Computed values

According to r2SCAN+rVV10//rev-vdW-DF2, Al(N(CH3)2)3(ads) + ZrI4(ads) → Al(N(CH3)2)3I(ads) + ZrI3(ads) on Al-terminated D0₂₃-ZrAl3(110) (remark: this method puts whole depositions too far uphill) has a reaction energy with each species adsorbed separately of 0.80 eV.
According to optB88-vdW//rev-vdW-DF2, the reaction Cu(P(CH3)3)(acac)* → Cu(P(CH3)3)* + acac* on Al-terminated θ-CuAl2(001) precovered with 5.5 CH3 per nm² (1.83 nm² cell, acac: acetylacetonate) (remark: the same calculation in rev-vdW-DF2 missed its lab check on clean surfaces' barriers; the surface itself rearranges; the layer rearranges into a higher form than its reference, and a lower one may exist; only an estimate, as no saddle converged) has a transition-state energy relative to the gas-phase reactant of -3.12 eV.
According to r2SCAN with HSE06 band edges + a polaron self-interaction correction, Er on Al's site in alpha-AlF3 (R-3c) (remark: the host's gap may be too narrow; 4f levels left out) has a (0/+) thermodynamic transition level above the valence band edge of 1.85 eV and a donor ionization energy (0/+) of 8.67 eV.
According to DD-PBE0 on HSE06 geometries, Hf on Si's site next to Zr on Si's site in α-quartz SiO2 (P3221) (charge +1, spin 1/2, about C1 symmetry) has a N↑ − N↓ summed over all Hf atoms of 0.00 electrons, a N↑ − N↓ summed over all O atoms of 1.02 electrons, a N↑ − N↓ summed over all Si atoms of 0.00 electrons and a N↑ − N↓ summed over all Zr atoms of -0.02 electrons.
At the PBEsol (partly with r2SCAN force constants) + T-matrix and Boltzmann transport level, a substitutional Ni atom (Ni_C) in cubic diamond (carbon) (1×10²⁰ cm⁻³ of defects in the +2 charge state, neglecting phonon-carrier scattering) (remark: the same calculation in r2SCAN missed its lab check on dopants that give free carriers; from a small supercell, whose images affect the defect strongly) shows a κ_L (300 K, defect mass perturbation only) of 667 W/m·K and a lattice thermal conductivity κ_L at 300 K including only the force-constant perturbation of the defect of 838 W/m·K.
According to DD-r2SCAN, a substitutional W impurity at the Hf site complexed with an interstitial H atom (W_Hf–H_i) in ordered Hf0.5Zr0.5O2 (Pc, no. 7) (total spin moment of 1 μB in the 0 charge state and 2 μB in the -1 charge state, with a metastable structure in the -1 charge state) has a mass-weighted atomic displacement between the relaxed 0 and -1 charge states of 4.70 amu^½ Å and a maximum atomic displacement between charge states 0 and -1 of 0.61 Å.
According to rev-vdW-DF2, SiH3Cl* dissociation to SiH2Cl* + H* on the (111) face of Si-terminated CoSi2 carrying 1.8 PF3 per nm² (slab cell with a surface area of 1.12 nm²) (remark: not checked against measurements) has a reaction energy with each species adsorbed separately of -0.86 eV.
According to r2SCAN with half a core hole, an O atom (neighbours Zn at 1.89 Å (which has 4 O), Ga at 1.92 Å (4 O), Ga at 1.95 Å (4 O), Zn at 2.09 Å (4 O)) in a-InGaZnO (In:Ga:Zn = 1:1:2) (pristine, quenched model 6, 1 eV broadening, energies calibrated against the measured ZnO peak) (remark: not checked against measurements; a learned potential made the glass) has an oxygen K-edge photoabsorption cross section at peak 1 of 2 of 1.25 Mb and an oxygen K-edge photoabsorption cross section at peak 2 of 2 of 1.18 Mb.
At the r2SCAN+rVV10 level, the reaction Te-O + NH3 → Te-NH2 + H-O of one molecule with one Te-O bond in a-TeO2 (for cleavage of one 1.95 Å bond selected for a low transition-state energy, where the attacked Te has 4 O neighbors and the departing O has 2 Te neighbors, with an Te–O–Te angle of 134°) (remark: a learned potential made the glass; leaves out any barrier to the bond's final parting) shows a computed E_g(Γ) at the transition state of 2.90 eV.
At the LC-ωPBE-D3(BJ)/SMD//B3LYP-D4 with no outer waters level, the aqueous conversion of [Pb(C2H7NO)(OH)]⁺ (distorted trigonal pyramidal, singlet, ligand bound by 1 alcohol OH and 1 amine N, protonated at coordinated alcohol O) to [Pb(C2H7NO)(OH)(H2O)]⁺ (trigonal pyramidal, singlet, ligand bound by 1 amine N, protonated at alcohol O) (balanced by liquid water; ligand, in any protonation state: ethanolamine) (remark: not checked against measurements) shows a standard Gibbs free energy change at 25 °C of 10.6 kJ/mol.
At the ωB97M-V/SMD//B3LYP-D4 level, H3PO4-facilitated water attack on cluster-modeled SiGe (Si(GeH3)2(OH)-GeH3) with Si-Ge bond rupture in an aqueous medium (3 additional explicit water molecules, 1 M etchant, direct pathway without adduct formation) (remark: this method missed its lab check) shows an electronic energy of the pre-reaction complex with respect to the separated reactants of -53.3 kJ/mol, an electronic energy of the first transition state relative to the separated reactants (Si-O forms, Si-Ge breaks and H transfer) of 33.2 kJ/mol, an electronic energy of the intermediate (bond cleaved, new group on the center) relative to the separated reactants of 24.5 kJ/mol, a ΔE(TS2, 2 H transfers) relative to separated reactants of 40.4 kJ/mol and an electronic energy of the post-reaction complex with respect to the separated reactants of -104.6 kJ/mol.
According to PBEsol on rescaled r2SCAN geometries, an interstitial O atom (O_i) in niobium diboride (NbB2) (P6/mmm, no. 191) (in equilibrium with O2 at 1 bar, compound phases excluded) (remark: not checked against measurements; the real crystal is probably full of vacancies, unlike this ideal one) has a log10 of the equilibrium concentration of dissolved O in atoms per host atom at 100 °C of -30.3, a log10 of the equilibrium concentration of dissolved O in atoms per host atom at 400 °C of -18.9 and a log10 of the equilibrium concentration of dissolved O in atoms per host atom at 800 °C of -13.6.
At the optB86b-vdW on r2SCAN geometries level, Ir diffusion via vacancies in diniobium nitride (Nb2N) (P-31m, no. 162) (substitutional on the Nb site, paired with V_Nb) (remark: not checked against measurements) shows an E_b(solute–vacancy), with E_b > 0 for attraction of 0.54 eV.
According to ωB97X-D3(BJ), the product complex of the gas-phase ligand exchange MoO2(acac)2 + BH3 → MoH(O)2(acac) + BH2OC(CH3)(CHC(CH3)(O)) (singlet; acac: acetylacetonate) has a distance between the B and O atoms that become bonded in the reaction of 1.51 Å and a Mayer bond index of the B-O bond that the reaction creates of 1.69.
According to r2SCAN, one Ni interstitial in FSG (SiOF) with 7% F (charge state q = +2, lowest-energy site per supercell, averaged over supercells) (remark: the glass is a bond-switching model) has an electrons lost by Ni according to Bader charge analysis of 1.39 e and a total magnetic moment of 2 μ_B.
At the r2SCAN level, gold at the coincidence-lattice interface between the (110) face of Mo and the (001) face of TiN (preferred interstitial site, one solute in every 0.84 nm², 12:10 surface cells coincident, 26.2° twist, TiN lattice strained by -1.9% and -4.1%) (remark: not checked against measurements; an idealized interface, with no sites tried inside the TiN) shows a ΔE_seg (bulk Mo substitutional reference, negative = exothermic segregation) of -0.65 eV.
According to binary-encounter-Bethe (BEB) theory on G0W0 levels//ωB97X-D3(BJ), gaseous ZnCl2(AsH3) (name: (arsine)dichlorozinc) (remark: not checked against measurements) has a total electron ionization cross section at 100 eV of 14.3 Å², a total electron ionization cross section at 200 eV of 11.4 Å², a total electron ionization cross section at 500 eV of 6.86 Å² and a total electron ionization cross section at 1000 eV of 4.25 Å².
According to PBEsol, zinc blende ZnO with Ce on 4.17% of the cation sites and compensating vacancies on 4.17% of the cation sites (stress-free, one quasi-random Zn44Ce2O48 cell) (remark: not checked against measurements) has a total energy relative to the wurtzite structure of 15.8 meV per formula unit.
According to PBEsol with a finer k-mesh on r2SCAN+rVV10 geometries, a shorted metal-ferroelectric-metal structure of Pca2_1 Hf0.5Zr0.5O2(001) with Ti-terminated TiN(111) as top and bottom electrodes (8 cation planes thick, ordered alloy, rock-salt TiN strained to fit the film, abrupt single-domain model, polarization counted from cubic fluorite, with V in place of all the outermost cations and 1/2 O added for each outermost cation at its top interface, polarized away from the top interface) (remark: the same calculation in HSE06 missed its lab check; some inner layers became distorted; sensitive to spin) has an electron barrier Φ_e at the interface with negative bound polarization charge of 1.90 eV, a Φ_n (P pointing toward the interface) of 0.44 eV, a hole barrier Φ_h at the interface with negative bound polarization charge of 2.15 eV and a Schottky barrier for holes Φ_Bp (P toward the contact) of 3.60 eV.
According to HSE06 ΔSCF on r2SCAN+rVV10 geometries, a surface O atom (bonded to Ta, and to Ta of the adsorbate; 0.4 Å below the adsorbate-free surface's top heavy atom) beside the adsorbed product of the step O-Ta(NtBu)(NEt2)2* + H2O → O-Ta(NtBu)(NEt2)(OH)* + HNEt2 (earlier: Ta(NtBu)(NEt2)3 binds at O-H and loses NEt2 as HNEt2) on amorphous Ta2O5 with 4.7 OH per nm² (coverage 0.79 per nm²) (remark: its lab check passed, but had no case like this; one small patch, and a learned potential made the glass; the surface is metastable, as it has a lower form; the product may have lower forms) has an O 1s BE (vs. E_vac of the adsorbate-free surface, one-point calibration to experiment) of 536.06 eV and an O 1s binding energy shift relative to the substrate peak of 0.75 eV.
At the LDA level, monolayer TiOCl2 in the NbOI2 structure (structural relaxation initialized in a polar state) (remark: the same calculation in r2SCAN+rVV10 missed its lab check) shows a polar displacement of the metal sublattice along the M–O chain axis of 0.152 Å.
At the DD-r2SCAN level, Bi on Al's site in rhombohedral LaAlO3 (R-3c) (in its lowest form at each charge) (remark: rough, as the host's stress is far from linear; not checked against measurements) shows a P_min (q = 0), lowest principal value of the elastic dipole tensor P_ij (P > 0 for expansion) of 27.1 eV, an intermediate eigenvalue of the elastic dipole tensor in charge state 0 (positive for lattice expansion) of 46.8 eV and a largest principal value of the elastic dipole tensor in charge state 0 (positive for lattice expansion) of 46.8 eV.
At the r2SCAN level, a Ga atom (bonded to 5 O; 3.19 Å from the defect) at interstitial H (charge -1; as a hydroxyl; nearest metals Ga at 2.4 Å, In at 2.8 Å, In at 3.0 Å, In at 3.2 Å and Ga at 3.2 Å) in a-InGaZnO (In:Ga:Zn = 3:2:1) (remark: not checked against measurements; a learned potential made the glass; it may ionize in a larger cell; metals trap two of the electrons, and in HSE06 such forms are almost never as stable as charge +1; includes a lasting rearrangement of the glass; without the cell's charged background, about 0.2 eV higher per unit of positive charge; with the core hole its sign may differ) shows an initial-state Ga 1s core-level shift (CLS) from the mean Ga binding energy in the defect-free film of -0.10 eV and a change in the atom's initial-state Ga 1s binding energy on introducing the defect of -0.12 eV.
At the B3LYP-D4/C-PCM level, the intermediate in the aqueous cleavage of the Si-O bond of Si(OSiH3)(OH)F-OSiH3 (a cluster model of SiO2) by OH⁻ with N(CH3)4⁺ (3 further explicit waters, etchant at 1 mol/L, its parts already together, associative path; at this point: adduct) shows a Si–O(leaving group) distance of 1.746 Å.